[r²SCAN] wz-Al0.67Sc0.33N with a cation-site La concentration of 4.17%, stress-free, one quasi-random Al30Sc16La2N48 cell: c-axis longitudinal acoustic velocity with piezoelectric stiffening = 8.39 km/s
[HSE] Si3≡C• dangling bond near the SiO2/4H-SiC(1-100) interface, 1.4 Å into the 4H-SiC from interface 2 (remark: one site in one model; this method failed its lab check): E(0/-1) − E_V in terms of the 4H-SiC valence band edge = 1.71 eV, E_C − ε(0/-1) of 4H-SiC = 1.42 eV, thermodynamic charge-state transition energy (0/-1) measured from the valence band top of amorphous SiO2 = 4.21 eV, E_c − E(0/-1), amorphous SiO2 = 3.26 eV
[PBEsol ΔSCF on HSE06 geometries] Si4O5N2/Si(001) stack, O atom (bonded to 3 Si at 1.77 to 1.80 Å; 0.2 Å from the defect's centre; 3.6 Å into the amorphous Si4O5N2 from the interface) at an N vacancy (charge +1; 3.7 Å into the amorphous Si4O5N2 from the interface) in a stack (remark: atoms' shifts narrowly missed their lab check; one small model of the interface; atoms move off their sites): O 1s core-level shift relative to the same atom in the defect-free structure = 3.10 eV, O 1s binding-energy shift excluding final-state screening, vs. the same atom with no defect = 3.45 eV, final-state (screening) contribution to the O 1s binding energy shift relative to the same atom in the defect-free structure = -0.35 eV
[DD-PBE0 on HSE06 geometries] monoclinic IGZO (P2/m), (N_{O} + Sn_{Ga}) complex, Ga and Zn ordered in rows, charge +1, spin 1/2, on the O site with 2 Ga and 2 Zn at a mean 2.03 Å, about C1 symmetry, nucleus: Zn with 4 O at 1.93 to 2.04 Å, 2.52 Å from the atom with the most spin: N↑ − N↓ in the atom's Voronoi cell = 0.017 electrons
[r2SCAN+rVV10] superlattice of alternating rutile TiO2 and SiO2 layers in the (101) orientation, 2 and 2 cation planes in turn, stress-free, space group P21/c, the ideal rutile cell's axes (remark: not checked against measurements): a = 4.366 Å, lattice constant b = 4.372 Å, cell parameter along the c axis = 2.835 Å, volume per f.u. = 27.05 Å³, maximum absolute deviation of the lattice angles α, β, γ from 90° = 0.6 °
[r2SCAN on r2SCAN+rVV10 geometries] pristine (010) facet of Pnma NiSi (smallest lattice constant b), I atom (in I2Si; bonded to Si, and to Ni of the surface; one of 2 alike) of reacted SiI4 (split into I2Si (on Ni and Si) and 2 × I (on Ni and Si)), coverage 0.89 per nm² (remark: the thin slab distorts; the surface is metastable, as it has a lower form; other products may be lower): initial-state Bader charge of I (no core hole) = -0.39 e, Bader atomic charge q(I) in the core-hole final state, hole charge counted = 0.02 e, extra electrons in the adsorbate's Bader volumes with the core hole relative to the ground state (overestimate of charge transfer) = 0.82, max–min spread in initial-state I 3d5/2 chemical shifts among like atoms = 0.06 eV
[vdW-DF2] Al(NMe2)3 adsorbed on TiN(111), with a full layer of NH in the places of the next N, coverage 1.08 per nm², intact (remark: not checked against measurements; an idealized termination; counts from the monomer, though the vapour can be largely dimers): adsorbate binding energy E_b (more negative = stronger binding) = -0.44 eV
[HSE06 ΔSCF on r2SCAN+rVV10 geometries] amorphous SiO2 with 4.1 Si-CH3 per nm², C atom (in a molecule with no bond to the surface; bonded to H and 2 N; C-N 1.32 to 1.36 Å) of intact adsorbed 1,2,4-triazole, coverage 0.69 per nm² (remark: not checked against measurements; one small patch, and a learned potential made the glass): core-level C 1s binding-energy shift (relative to C bonded to H and 2 N in gaseous triazole, 1.32 and 1.36 Å from its heavy neighbours) = -1.66 eV